| Crystal | Space group | Case | Theory | Remark | Result |
|---|---|---|---|---|---|
| Fe5Ni | Cmmm | (151) surface | r2SCAN+rVV10 | - | surface energy σ 2.90 J/m² |
| Lu17Al6RuO36 | P1 | - | r²SCAN | the magnetic order is undecided | largest atomic magnetic moment 1.77 μ_B; Js 0.05 T; energy gain of the FM state over the most stable alternative spin configuration 0.0 meV per magnetic atom |